Compound  Symmetry  Theory  Formation energy [eV per atom]
AuBaIn₂  Cmcm  r2SCAN meta-GGA  -0.63
TaNb3C4  Cmmm  GGA-PBEsol  -0.64